First-principles data

Pt3 S1 Se3 Te2 (Cm) was studied in HSE06, where its theoretical energy band gap equals 0.00 eV. The (110) surface of CrZn4 (I4/m) (4.2 Å film) was studied in r2SCAN, where its theoretical energy band gap equals 0.00 eV. Within PBEsol+DMFT, Al1 Co1 (P213) is found to have a theoretical energy band gap of 0.00 eV. In experiments on Al1 Co1 (Pm-3m), the band gap is 0 eV (metallic, no gap). the As1 In3 P2 (10-10) surface (P63mc) (t_film = 3.6 Å) was studied in HSE06, where its theoretical energy band gap equals 2.33 eV.